Q: What does TASK give for a regular Si atom (as a self-trapping site) near the interface of SiO2 on the polar faces of 4H-SiC (model 3) (2.6 Å from the Si-face 4H-SiC (0001) interface (interface 1) into the amorphous SiO2, bonded to 4 O) (remark: one site in one model; shallow levels aren't counted)?
A: The stable charge across the gap of 4H-SiC is 0.00 e.